Simulation summary

Calculations on Pt_Se^{0} (site 1 of 4) in Pt4SSe4Te3 in Pm, monoclinic (24-site supercell) with rVV10 yield a density of states within about 0.4 eV of the Fermi level of 0.325 states/eV per atom.
Calculations on an Au3Ag2In2(100) slab in C2/m, monoclinic (11.8 Å thick film) with r2SCAN yield a work function of 4.37 eV.
Calculations on a ZrTi4Co(110) slab in P4/mmm, tetragonal (8.4 Å thick film) with r2SCAN (remark: doubtful) yield a magnetic moment of 0.01 μB per atom.
Calculations on Y3Au5 in P-62m, hexagonal with PET-OMAD-S (machine-learned potential) yield a formation energy of -0.84 eV per atom.